First-principles data

optB86b-vdW gives HfGe2 in Cmcm (-1% uniaxial strain along [001]) a density of states within about 0.2 eV of the Fermi level of 0.287 states/eV per atom.
r2SCAN+rVV10 gives Mo₅Ti in Cmmm, #65 a density of states within about 0.2 eV of the Fermi level of 0.439 states/eV per atom.
DFT-LDA predicts that NbTaW₂ in F-43m, #216 has a density of states within about 0.2 eV of the Fermi level of 0.629 states/eV per atom, a shear modulus (Hill average) of 90.39 GPa, a Young's modulus (Hill average) of 243.9 GPa, an elastic constant C11 of 427.1 GPa, an elastic constant C12 of 190.2 GPa and an elastic constant C44 of 75.35 GPa.
vdW-DF-cx gives CaF₆LiZn in P312, #149 (remark: doubtful: a missing or small moment may come from starting with too little spin, or none) a density of states within about 0.2 eV of the Fermi level of 1.075 states/eV per atom.